Simulation summary

HfPtGe (P-62m), (10-10) surface, 11.6 Å film / r2SCAN+SOC / work function: 3.89 eV
ordered BiSbS1.5Se1.5, Si_Sb (6-fold site) in a sheet, 1 out of 12 / PBEsol (remark: doubtful) / work function: 4.40 eV
ordered HfS0.5Te1.5 (C2/m), two-dimensional (2D) nanosheet, number of layers: 1 / r2SCAN+SOC (remark: doubtful) / work function: 4.73 eV
VCo4Al5 (P4/mmm), (101) facet, 5.5 Å thick / PBEsol / work function: 4.24 eV
La3Fe2B2N3 (I4/mmm), (100) facet, 5.5 Å thick / LDA / work function: 3.01 eV
YIrSi (Pnma), (010) facet, 4.2 Å thick / r2SCAN+SOC / work function: 2.76 eV
Zr3NbSe8 (R-3m), two-dimensional (2D) nanosheet, number of layers: 1 / TM / work function: 5.15 eV
Sn5HgSe6 (C2/m), (010) surface, 6.3 Å film / r2SCAN / work function: 4.36 eV
TaRhCuGa (F-43m), (110) facet, 6.5 Å thick / PBEsol / work function: 4.60 eV
Zr2Sn, slab cut parallel to the (100) plane, thickness ~8 Å, Pb replacing the outermost Sn atoms / SCAN+rVV10 / work function: 3.97 eV
TaCrAlC, slab cut parallel to the (10-10) plane, roughly 8 angstroms thick, using the ordered phase's crystallographic axes, outermost aluminum atoms replaced by silicon / HSE06 (remark: doubtful) / work function: 4.40 eV
Pd5Ag2 (C2/c), (110) facet, 9.0 Å thick / vdW-DF3-opt1 / work function: 5.03 eV
Ta2MnRu (P4/mmm), (110) surface, 6.5 Å film / PBEsol / work function: 4.73 eV
RuPtZnAl (F-43m), (110) facet, 17.0 Å thick / r2SCAN+SOC / work function: 4.87 eV
SrAu5Zn (I-4m2), (100) facet, 7.1 Å thick / r2SCAN+SOC / work function: 4.50 eV
Co3Pt2Ni4, slab cut parallel to the (100) plane, roughly 11 angstroms thick, using the ordered phase's crystallographic axes, outermost nickel atoms replaced by ruthenium / HSE06 / work function: 4.30 eV
MgFe6Ge4 (R-3m), (10-11) facet, 4.2 Å thick / PBEsol / work function: 4.65 eV
Co5Si (P4/mmm), (101) facet, 9.9 Å thick / mBEEF / work function: 4.50 eV
Ti2RuCoSi2 (Pmn2_1), (010) facet, 12.2 Å thick / HSE06 / work function: 4.88 eV
Pt3Pd2 (I4/mmm), (110) facet, 5.8 Å thick / rev-vdW-DF2 / work function: 5.66 eV
Au3CuIn2Sn6 (P-3m1), (10-10) surface, 11.4 Å film / rev-vdW-DF2 / work function: 4.28 eV
Ni2Sn3, slab cut parallel to the (0001) plane, thickness t ≈ 12 Å / PBEsol / work function: 3.98 eV
NiAl6 (R-3), (10-11) facet, 13.8 Å thick / r2SCAN+rVV10 / work function: 4.19 eV
CaLa4N4 (I4/m), (001) facet, 7.9 Å thick / r2SCAN / work function: 2.16 eV
RhPt3In, slab cut parallel to the (001) plane, film thickness ca. 8 Å, Miller indices {110} in the underlying tetragonal lattice, Al substitution at the outermost In positions / rev-vdW-DF2 / work function: 5.45 eV
ordered YP0.8Sb0.2 (R-3m), (11-20) facet, 8.0 Å thick / BEEF-vdW / work function: 3.96 eV
Pd8InSn2 (Immm), (001) facet, 18.2 Å thick / r2SCAN+D3(BJ)-ATM / work function: 4.73 eV
Ta2Co3Sn (P6_3/mmc), (10-10) facet, 12.9 Å thick / PBEsol / work function: 4.51 eV
SbSe2 (P-3m1), two-dimensional (2D) nanosheet, 5 monolayers / HSE06+D3(BJ) / work function: 5.48 eV
Y2PdGa2 (C2/m), (010) facet, 4.3 Å thick / r2SCAN / work function: 3.48 eV
MnGa2S4 (R3m), sheet, 1 layer / rev-vdW-DF2 (remark: doubtful) / work function: 5.76 eV
Ta2AuAl (I4/mmm), (100) facet, 9.7 Å thick / vdW-DF3-opt1 / work function: 4.42 eV